Simulation summary

At the HSE06 hybrid DFT level, nitrogen substituting for oxygen in amorphous indium gallium zinc oxide (In:Ga:Zn = 3:2:1) (at an O site originally bonded to Zn at 2.01 Å, In at 2.04 Å, In at 2.10 Å) (remark: a learned potential made the glass; not checked against measurements, and a related check on crystals missed; a single hole may be bound too weakly; one site in one model) shows an effective correlation energy U of -0.38 eV. At the r2SCAN meta-GGA level, interstitial H near the interface of Si3N4 on the polar faces of GaN (1.8 Å into the amorphous Si3N4 from interface 2, the N face, (000-1), of GaN against Si3N4, bonded to 1 N at charge +1, bonded to 1 Si at charge -1) (remark: one site in one model; the H stays a proton, with its electrons on the stack's own atoms; its depth differs with its charge; the same calculation in HSE06 missed its lab check) shows a defect effective U parameter centered on charge state 0 of -0.88 eV. According to HSE06 (relaxed in HSE06), interstitial O in amorphous In-Ga-Zn oxide (In:Ga:Zn = 1:1:4) (at a site where it rests at charge 0 as a peroxide ion, with O bonded to Zn at 2.02 Å, Zn at 2.06 Å, In at 2.62 Å, and O bonded to Zn at 2.03 Å, Zn at 2.05 Å, Zn at 2.10 Å) (remark: a learned potential made the glass; not checked against measurements, and a related check on crystals missed; one site in one model) has an effective correlation energy U of -0.35 eV. At the r2SCAN meta-GGA level, a peroxo species hosting self-trapped holes (charge state +2) in the amorphous phase of In2O3 (on atoms within a few Å of an O site at the top of the valence band, originally bonded to In at 2.14 Å, In at 2.21 Å, In at 2.31 Å, In at 2.31 Å) (remark: a learned potential made the glass; not checked against measurements, and a related check on crystals missed; a single hole may be bound too weakly; one site in one model; the holes would rather be in the valence band) shows an effective correlation energy U of 0.12 eV.